{"formula": "aminated monoclinic HfO2(001), with 3.8 bridging NH2 and 3.8 bridging OH per nm²", "case": "reaction N-H* + MoO2Cl2 → N-MoO2Cl* + HCl (first ligand exchange), surface supercell of 1.06 nm²", "xc": "transition-state theory on HSE06-D3(BJ)//r2SCAN+rVV10", "remark": "r2SCAN+rVV10 missed its lab check on barriers; a higher saddle may lie on the way; a lower path may exist; the products lie above the transition state", "log k (base 10, s⁻¹) referenced to the adsorbed state, T = 100 °C": -6.8, "log k (base 10, s⁻¹) referenced to the adsorbed state, T = 200 °C": -2.5, "log k (base 10, s⁻¹) referenced to the adsorbed state, T = 300 °C": 0.3, "log k (base 10, s⁻¹) referenced to the adsorbed state, T = 400 °C": 2.3}
{"formula": "supported Mo cluster (4 atoms) on clean TiO₂(110) in the rutile structure", "case": "unreacted adsorbed state", "xc": "DFT (PBEsol)", "remark": "the same calculation in r2SCAN+rVV10 missed its lab check; depends on the slab's thickness", "energy of the heaped or upright form less the flat-lying form [eV]": 0.40}
{"formula": "CH₂CHCH on the Si/Ti-terminated C54 TiSi₂(131) surface (a < b < c setting)", "xc": "rev-vdW-DF2", "remark": "this method missed its lab check", "formation energy (reference species: CH₄(g), H₂(g)) [eV]": 2.02}
{"formula": "AlMeCl2 adsorbed on Ir(111), with a quarter layer of O in fcc hollows (2×2)", "case": "molecular adsorption, coverage 0.98 nm⁻²", "xc": "rev-vdW-DF2", "remark": "not checked against measurements; counts from the monomer, though the vapour can be largely dimers; at best metastable, as a reacted form is lower in r2SCAN+rVV10", "energy of adsorption, negative when adsorption is favorable [eV]": -1.93}
{"formula": "amorphous indium gallium zinc oxide with an atomic ratio of In:Ga:Zn = 2:3:1", "case": "11 O atoms (those within 4 Å of the defect) at interstitial H (charge -1; as H on metal; nearest metals Ga at 1.5 Å, Ga at 1.9 Å, Ga at 3.1 Å, Ga at 3.6 Å and In at 3.8 Å)", "xc": "r2SCAN meta-GGA", "remark": "not checked against measurements; a learned potential made the glass; usually not the lowest form at this charge; includes a lasting rearrangement of the glass; without the cell's charged background, about 0.2 eV higher per unit of positive charge", "average initial-state O 1s BE shift vs. the same atoms in the defect-free cell [eV]": -0.05}
{"formula": "cyclo[C(CH(CH₃)₂)CHCHC(CH₃)(O)CHCH](ads) → cyclo[C(CH(CH₃)₂)CHCC(CH₃)(O)CHCH](ads) + H(ads) on Ru(101̄5)", "xc": "rev-vdW-DF2", "carbon-hydrogen distance in the activated complex (bond being broken) [angstrom]": 1.55, "magnitude of the imaginary vibrational wavenumber at the saddle point, slab kept rigid [cm-1]": 872, "net adsorbate charge at the transition state from Bader analysis [e]": -1.10, "ZPE correction to Ea,fwd [eV]": -0.17}
{"formula": "clean Cu(111) surface", "case": "tetrakis(tert-butoxo)hafnium adsorbed, supercell area of 1.48 nm²", "xc": "RPBE//r2SCAN+rVV10", "remark": "not checked against measurements", "molecular ΔE_ads (negative for binding) [eV]": 2.70}
{"formula": "polar orthorhombic (Pca21) HfO2 with Nd on 12.5% of the cation sites and compensating vacancies on 3.12% of the O sites", "case": "stress-free, one quasi-random Hf28Nd4O62 cell, single domain, axis 1 the long one and 3 along the polarization as counted from fluorite", "xc": "HSE06 hybrid DFT", "remark": "not checked against measurements; the polar phase is strongly distorted", "d33 [pm/V]": -0.5, "d31 [pm/V]": -1.4, "d32 [pm/V]": -1.1, "d15 [pm/V]": 1.9, "d24 [pm/V]": 8.0, "substrate-clamped piezoelectric response d33,f along c [pm/V]": -1.10}
{"formula": "clean W(110) surface", "case": "C atom (bonded to 3 H and N; one of 8 alike) of intact adsorbed Hf(NMe2)4, at a coverage of 0.88/nm²", "xc": "RPBE ΔSCF on r2SCAN+rVV10 geometries", "remark": "not checked against measurements; at best metastable, as a reacted form is lower; the hole is probably overscreened in this small cell; a charge-transfer final state, so the main line may lie higher", "C 1s core-level shift relative to C bonded to 3 H and N in gas-phase Hf(NMe2)4 (adsorbate-free surface's work function added) [eV]": 0.17}
{"formula": "hafnon (hafnium(IV) silicate)", "case": "Vac_Hf defect, charge +1, spin 1/2, about C1 symmetry, nucleus: O with 1 Si at 1.60 Å and 2 Hf at 2.14 to 2.29 Å, 2.76 Å from the atom with the most spin", "xc": "PBEsol on HSE06 geometries", "remark": "the state is in doubt", "¹⁷O hyperfine coupling (Axx + Ayy + Azz)/3 [MHz]": -1.28, "b(¹⁷O) in A∥ = a + 2b [MHz]": -7.51, "¹⁷O quadrupole coupling constant [MHz]": -2.22, "∫(ρ↑ − ρ↓) dV over the atom's Voronoi cell [electrons]": 0.045}
{"formula": "aluminium nitride", "sg": "P6₃mc, hexagonal", "case": "Sc replacing Al at the I1 fault, (0001) plane,, defect charge of 0", "xc": "PBEsol on r2SCAN geometries", "remark": "not checked against measurements", "E_seg at the site nearest the fault plane, negative for binding [eV]": -0.032}
{"formula": "freestanding (101)-oriented nonpolar Pbcn ZrO₂ thin film with a thickness of 7 cation layers", "case": "indexed with a = 5.0 Å, b = 5.6 Å, c = 5.2 Å, no adsorbates", "xc": "r2SCAN+rVV10", "remark": "not checked against measurements; the Pbcn crystal isn't quite a minimum; the k-mesh can miss a band edge", "ionization energy (IE) on the side with the higher vacuum energy [eV]": 6.54, "IE (lower-E_vac face) [eV]": 5.94, "electron affinity (EA) at the higher-vacuum-level face [eV]": 2.76, "electron affinity relative to the lower of the film's two vacuum levels [eV]": 2.16, "theoretical band gap Eg (counting any surface states) [eV]": 3.78}
{"formula": "1T-ZrSe₂ (monolayer, free-standing), defect: H adatom", "xc": "HSE06 hybrid DFT", "remark": "a shallow level, mostly set by the cell's size; depends on the cell's size; such values missed their lab check", "(+1/0) thermodynamic transition level above the valence band edge [eV]": 0.99, "(+1/0) thermodynamic transition level below the conduction band edge [eV]": 0.22, "(+1/0) charge transition level relative to the vacuum level [eV]": -5.19}
{"formula": "hydroxylated α-Al₂O₃(0001) (15.3 bridging OH per nm²) with adsorbed CF₄", "case": "molecular adsorption, coverage 0.73 nm⁻²", "xc": "HSE06-D3//r2SCAN+rVV10", "remark": "not checked against measurements", "energy of adsorption, negative when adsorption is favorable [eV]": -0.20}
{"formula": "H₃O⁺-assisted hydrolysis of Ti(OH)₃–OTi(OH)₃ (a cluster mimicking TiO₂) at the Ti–O bond in water", "case": "microsolvated by 3 additional H2O, c(etchant) = 1 mol/L, bond hydrolysis", "xc": "LC-ωPBE-D3(BJ)/SMD//B3LYP-D4", "remark": "this method missed its lab check; the change with temperature is unreliable; the metal has fewer neighbors than in many solids, so may react far more easily than its film; the metal may hold too few waters; ωB97M-V's barriers on metals are below measured ones; forms with a further bridge, which can be much lower, were left out", "log10 of the Eyring rate constant per bond (s⁻¹) at 80 °C and 1 M etchant": 4.3, "log10 of the Eyring rate constant per bond (s⁻¹) at 160 °C and 1 M etchant": 3.7}
{"formula": "SiBr₄ adsorbed on the clean Rh(111) surface", "case": "molecular adsorption, coverage 1.01 nm⁻²", "xc": "r2SCAN+rVV10", "remark": "at best metastable, as a reacted form is lower in r2SCAN+rVV10", "shortest bond from adsorbate Br to surface Rh [angstrom]": 2.64, "largest adsorption-induced change in Br-Si bond length [angstrom]": 0.045}
{"formula": "Si(100)-(2×1), with one H on each dimer atom", "case": "etch step (*Si)2(*SiH)SiH + HF(g) + H2O(g) → (*Si)2SiHF + *SiH2 + H2O(g) (HF breaking the Si-Si dimer bond, with H2O as the proton's relay), 1.18 nm² cell", "xc": "HSE06-D3(BJ)//r2SCAN+rVV10", "remark": "not checked against measurements", "initial-state coadsorption energy E_coads for both molecules (negative values indicate binding) [eV]": -0.63, "net reaction energy including product desorption, relative to the separated reactants [eV]": -1.08, "reaction energy before product desorption, relative to the separated reactants [eV]": -1.30, "product desorption energy [eV]": 0.21}
{"formula": "the (10-12) twin boundary in WC-type WC", "xc": "DFT (PBEsol)", "remark": "not checked against measurements", "work of separation [J/m2]": 7.34}
{"formula": "ZnF₂(s)", "sg": "P42/mnm", "case": "etch reaction ZnF2(s) + HNMe2(g) → ZnF(NMe2)(g) + HF(g)", "xc": "r2SCAN+rVV10", "overall energy of reaction per atom etched [eV]": 3.42}
{"formula": "Ge-doped rutile TiO₂ (1 Ge replacing Ti in 8 formula units)", "case": "commensurately strained (110) thin film on RuO₂, film space group Cm, ideal rutile frame with b ≥ a", "xc": "DFT-LDA", "remark": "not checked against measurements; for one orientation of the dopants; undoped rutile TiO2 comes out much too soft; includes local shifts around the defects", "average polar displacement of Ti along a [angstrom]": 0.003, "average Ti polar off-centering along b [angstrom]": 0.003, "mean polar off-centring of titanium along the c axis [angstrom]": 0.039}
{"formula": "indium gallium zinc oxide", "sg": "P2/m, monoclinic", "case": "Vac_O–Li_Zn center, Ga and Zn ordered in rows, charge 0, spin 1/2, on the O site with 3 In and 1 Zn at a mean 2.12 Å, about Cs symmetry, nucleus: In with 5 O at 2.13 to 2.19 Å, with the most spin", "xc": "DD-PBE0 on HSE06 geometries", "remark": "this charge is never the stable one", "e²Qq/h of ¹¹⁵In [MHz]": 170, "∫(ρ↑ − ρ↓) dV over the atom's Voronoi cell [electrons]": 0.172}
{"formula": "a-SiC:H with 42 at.% H (modeled as Si₄₀C₄₄H₆₀)", "case": "reaction Si-Si + NH3 → Si-NH2 + H-Si of one molecule with one Si-Si bond, at one 2.39 Å bond picked for a low product, with the attacked Si bonded to 1 H, 2 C and 1 Si, and the leaving Si to 2 C and 2 Si at angles of 95°, 115° and 130° to the bond, in the product", "xc": "r2SCAN+rVV10", "remark": "the glass is a bond-switching model", "Bader effective charge of the Si being attacked [e]": 2.87, "net Bader charge on the departing Si [e]": 2.17, "Bader charge on the N atom of the molecule [e]": -1.62, "Bader charge on the transferred H atom [e]": -0.66}
{"formula": "gaseous CoCp(CO)", "case": "name: carbonyl(cyclopentadienyl)cobalt", "xc": "ωB97M-V//ωB97X-D3(BJ)", "remark": "the singlet is spin-contaminated, so the true gap is probably about twice this", "relative electronic energy of the singlet (triplet = 0) [eV]": 0.57}
{"formula": "the aqueous cleavage of the Si-O bond of Si(CH3)3-OSiH3 (a cluster model of a low-k organosilicate) by OH⁻", "case": "3 further explicit waters, etchant at 1 mol/L, associative path", "xc": "LC-ωPBE-D3(BJ)/SMD//B3LYP-D4", "remark": "this method missed its lab check", "overall free-energy barrier ΔG‡ (25 °C, largest climb from the reactants or any earlier minimum) [kJ/mol]": 80.1, "log10 of the Eyring rate constant per bond (s⁻¹) at 25 °C and 1 M etchant": -1.2}